ωB97M-V//ωB97X-D3(BJ) gives gaseous InCl2(OCH2CF3) (name: dichloro(2,2,2-trifluoroethoxo)indium) a change in cation energy upon geometry optimization from the neutral structure of -0.93 eV and a ΔE_relax (anion, neutral geometry → anion geometry) of -1.62 eV.

rev-vdW-DF2 gives the band of the Mo-F stretch of F bonded to Mo (mixed with the bend of OH bonded to two Al; the higher in wavenumber of 2 such; one mode per cell) at the reacting site after the step O-H* + MoF6 → O-MoF5* + HF on hydroxyl-covered (0001) face of alpha-Al2O3 with 15.3 bridged OH groups/nm² (1.4 nm² surface cell) (remark: not checked against measurements; the product may have lower forms) a surface-normal component of the infrared intensity per cell of 82 km/mol.

r2SCAN+rVV10 gives a lone iridium adatom at a B step on Ir(111) whose edge has germanium in every second site (remark: this method missed its lab check on barriers; the adatom is metastable, as it's lower once it enters or rearranges the surface; the added element's arrangement is assumed) a hop barrier on the terrace at the top of the step of 0.325 eV, a migration barrier along the step bottom, by hopping of 1.041 eV, a step-edge (Ehrlich–Schwoebel) barrier for interlayer hopping, descent saddle minus terrace saddle of 0.012 eV and an EES (exchange), descent saddle relative to terrace saddle of -0.558 eV.

r2SCAN+rVV10 on rev-vdW-DF2 geometries gives an ordered monolayer of the phosphonic acid C8H19O3P (R-PO(OH)2 → RPO3H* + H*, R = octyl, H* on a surface anion) on pristine m-ZrO2(-111) (remark: not checked against measurements; a small difference, which magnifies errors; at one density or more, a proton has passed between the heads, so the equation gives their average form; at one density or more, protons moved, so the layer isn't quite the equation's product) a reaction energy per additional molecule as coverage goes from 2.25 to 4.51 nm⁻² (negative if favourable) of -2.5 eV.